Calculations on the (010) surface of K2HgTe2 (space group C2/m) (10.6 Å film) with MACE-MPA-0+D3(BJ) (machine-learned potential) yield a surface energy of 0.25 J/m^2.
Calculations on SnSiC4N8 (space group P-43m) with B3PW91 yield an optical transition energy (median) of 8.639 eV.
With HSE06, we obtain for a (11-20)-oriented film of KIrS2 (thickness t ≈ 11 Å (ordered-cell indices), Ag substitution at the outermost K sites) an EA of 4.14 eV.
Calculations on a neutral sulfur interstitial (S(i)) in TaW3S7Se (space group Cm) (24-atom supercell, referenced to the pure elements) with HSE06+D3(BJ) (remark: doubtful: it includes the strain energy of another functional's geometry) yield an energy of formation of 1.99 eV.
With HSE06, we obtain for a germanium atom occupying a lead lattice site (GePb) (site 1 of 3) in MgPb3Sn2S6 (space group P3m1) (1 out of 9) (remark: doubtful: it includes the strain energy of another functional's geometry) a substitution energy of 0.74 eV.
With r²SCAN, we obtain for CaNi2Ga2 (100) (space group I4/mmm) (8.1 Å thin film) a surface energy of 1.20 J/m^2.
With PBEsol, we obtain for LaYMg6 (space group P4/mmm) an electronic DOS in a window of about ±0.4 eV centered on the Fermi energy of 0.494 states/eV per atom, a Hill-averaged shear modulus G_H of 27.00 GPa, a Young's modulus (Voigt–Reuss–Hill average) of 66.23 GPa, an elastic modulus C11 of 87.29 GPa, an elastic modulus C12 of 4.40 GPa and an elastic modulus C13 of 30.43 GPa.
With PBEsol, we obtain for La6ZnGa5 (space group Immm) a computed band gap of 0.00 eV.
With r²SCAN, we obtain for Ba2As (100) (space group I4/mmm) (4.9 Å thin film) an electronic DOS in a window of about ±0.2 eV centered on the Fermi energy of 1.239 states/eV per atom.
Calculations on Sc4GaGeC2 (11-20) (space group P-6m2) (4.9 Å thin film) with HISS yield a computed band gap of 0.00 eV.
With PET-OMAD-S+D3(BJ) (machine-learned potential), we obtain for PbZnTe2 (space group P3m1) an atomic volume of 31.3 Å3/atom.
Calculations on a neutral vacant aluminum site (VAl) (site 3 of 4) in IrCu2Al9 (space group P4/mmm) (simulation box of 48 atoms) with PBEsol yield an electronic DOS in a window of about ±0.4 eV centered on the Fermi energy of 0.348 states/eV per atom.
Calculations on V2Ru (space group Cmcm) with MACE-MPA-0 (machine-learned potential) yield a compression modulus of 242 GPa.
Calculations on the (100) surface of CsKS (space group P4/nmm) (7.6 Å film) with r2SCAN+D3(BJ) yield an E_vac − E_VBM of 3.01 eV.
Calculations on a (100) film of SrInP (about 7 Å thick (on the ordered crystal's own axes), with Ca for the outermost Sr) with PBEsol yield an E_vac − E_F of 4.05 eV.
With r²SCAN, we obtain for AgZn4 (001) (space group C2/m) (16.5 Å thin film) an average nearest-neighbor distance ⟨d_NN⟩ of 2.622 angstrom, a film thickness t from the outermost nuclear positions of 15.47 angstrom and a shortest nearest-neighbor distance of 2.464 angstrom.
Calculations on HgZn2Se2Te (11-20) (space group P3m1) (6.3 Å thin film) with r²SCAN yield an EA of 4.02 eV.
With r²SCAN, we obtain for the (100) surface of SrAgZn2In (space group Imm2) (8.6 Å film) an electronic DOS in a window of about ±0.2 eV centered on the Fermi energy of 0.535 states/eV per atom.
With PBEsol, we obtain for a neutral vacant oxygen site (VO) in Y4In2O (space group I4/mmm) (35-atom supercell, referenced to the pure elements) an energy of formation of 6.26 eV.
With r²SCAN, we obtain for Ti2Ni3Cu3 (space group R32) an a-axis lattice constant of 6.775 angstrom and a lattice constant c of 7.358 angstrom.
Calculations on CsMnVCl6 (space group P312) with PBEsol yield a ΔH_f of -1.41 eV per atom.
Calculations on a neutral Cl vacancy in Cs2RuCl2Br4 (space group I4/mmm) (36-atom cell) with MS1 (remark: doubtful: the result may have an error that comes from the set-up or the analysis) yield a computed max. energy gap near E_F of 0.374 eV.
With HSE06, we obtain for ZrF4 (001) (space group P21/c) (15.3 Å thin film) a surface energy of 0.54 J/m^2.
With GAM, we obtain for Fe2PtPd (space group P4/mmm) an electronic DOS in a window of about ±0.2 eV centered on the Fermi energy of 0.670 states/eV per atom, an electron spin polarization in an energy window around E_F of -59.19 % and a maximum local spin moment of 3.129 μ_B.
Calculations on HgZnSTe (space group Cm) with r²SCAN yield a computed band gap of 0.33 eV.
Calculations on ZrNbN2 (space group P63mc) with AM05 yield an electronic DOS in a window of about ±0.4 eV centered on the Fermi energy of 0.396 states/eV per atom.
With OFR2, we obtain for an yttrium atom occupying a niobium lattice site (YNb) in A15 Nb3Te (1 out of 24) an electronic DOS in a window of about ±0.4 eV centered on the Fermi energy of 0.534 states/eV per atom.
With r²SCAN, we obtain for Ir substituting for Rh in ScRhTe (space group F-43m) (1 in 8) an a-axis lattice constant of 6.279 angstrom, an average bond length at the dopant site (8 nearest neighbors) of 2.724 angstrom and a lattice volume change on a per-atom basis of 0.168 %.
With r2SCAN+D3(BJ)+SOC, we obtain for a platinum atom occupying an aluminum lattice site (PtAl) (next to 6 Al and 8 Ru) in Ru2Al3 (space group I4/mmm) (3.7% Pt substitution) an electronic DOS in a window of about ±0.4 eV centered on the Fermi energy of 0.269 states/eV per atom.
Calculations on MgGaAs (space group C2) with PBEsol yield an atomic volume of 22.2 Å3/atom.
With vdW-DF3-opt1, we obtain for TiNb2Mo5 (space group I4/mmm) an electronic DOS in a window of about ±0.4 eV centered on the Fermi energy of 0.807 states/eV per atom.
With DD-r2SCANH, we obtain for Ag2Ga2S3Te (space group C2) a computed max. energy gap near E_F of 2.173 eV and a computed E_LUMO − E_HOMO of 2.173 eV.